[LDA+SOC] LaScTe3 (P3m1), on the lattice of LaAlTe3: m_e* = 2.40 m_e
[DFT-PBE] HfS8Zr3 (Pmm2): m_e* = 0.19 m_e
[DFT-PBE] Hf2TiSnO8 (P-42m) (remark: doubtful): m_e* = 1.53 m_e
[rev-vdW-DF2] demicheleite-(I) (BiIS), -3% uniaxial strain along [100]: m_e* = 0.33 m_e
[WC] Na2PdC2 (P-3m1), +1.2% biaxial strain in the (0001) plane: m_e* = 0.22 m_e
[DFT-PBEsol] LiAgP2S6 (C2): m_e* = 1.67 m_e
[DFT-PBE] Mg3Zn5O8 (P3m1), +4.5% shear strain between [11-20] and [0001]: m_e* = 0.23 m_e
[AM05] O8SiSn3 (Pmmm), -2% biaxial strain in the (010) plane: m_e* = 0.21 m_e
[DFT-PBEsol] Y3AlO6 (Cm), +2.4% biaxial strain in the (001) plane: m_e* = 0.45 m_e
[SCAN] Al4MgO8Zn (F-43m): m_e* = 0.37 m_e
[DFT-PBEsol] CsSrCl3 (Cm), +1.5% uniaxial strain along [100]: m_e* = 0.41 m_e
[DFT-PBE] In4P3As (Amm2): m_e* = 0.05 m_e
[DFT-PBEsol] In4TeSeS2, sheet, -2% uniaxial strain in its plane, at right angles to a shortest lattice vector: m_e* = 0.21 m_e
[DFT-PBE] orthorhombic GeN2Zn (Pna21), +2% biaxial strain in the (001) plane, other dimensions held: m_e* = 0.15 m_e
[GLLB-SC] MgSnZn2O4 (P-42m), at 12 GPa (remark: doubtful): m_e* = 0.61 m_e
[PBE+D3(BJ)] Mo4S10W (Cm), +3% biaxial strain in the (100) plane, other dimensions held (remark: doubtful): m_e* = 0.58 m_e
[DFT-PBE] AlLiLu4Se8 (F-43m): m_e* = 0.26 m_e
[DFT-PBEsol] Bi7Cs3Se12 (Cm), +2% uniaxial strain along [100], other dimensions held: m_e* = 0.20 m_e
[r²SCAN+rVV10] MgO6Zn5 (C222): m_e* = 0.22 m_e
[r²SCAN+D3(BJ)] Se3TeZn4 (P-43m), at 2 GPa: m_e* = 0.14 m_e
[rSCAN] vacancy-ordered double perovskite I6PtRb2: m_e* = 0.38 m_e
[DFT-PBE] InN2Sc (C2/m) (remark: doubtful): m_e* = 0.18 m_e
[DFT-PBE] GeO8SiZr2 (I-4m2) (remark: doubtful): m_e* = 1.71 m_e
[DFT (LDA)] RbNaPb2Br6 (P4/mmm): m_e* = 0.17 m_e
[optB88-vdW] 2H-SSeW: m_e* = 0.55 m_e
[DFT-PBE] Al2In3P5 (R3m), -1.2% biaxial strain in the (0001) plane: m_e* = 0.11 m_e
[DFT (LDA)] GeO8Si2Sn (Imm2): m_e* = 0.31 m_e
[DFT (LDA)] CdHgI4 (P-4m2): m_e* = 0.19 m_e
[DFT-PBEsol] SeTe3Zn4 (Pmm2): m_e* = 0.08 m_e
[DFT-PBEsol] Mg5S3SeTe (R3m): m_e* = 0.22 m_e
[r²SCAN+rVV10] hübnerite (MnO4W) (remark: doubtful): m_e* = 2.21 m_e
[DFT-PBE] AlGa5P6 (P3m1), -1% uniaxial strain along [1-100]: m_e* = 0.33 m_e